Formula & Space group & Method & Mean atomic volume [Å3/atom] \\
\hline
hexagonal Hf₄ZnAlN₂ & P6̄m2, No. 187 & r2SCAN & 16 \\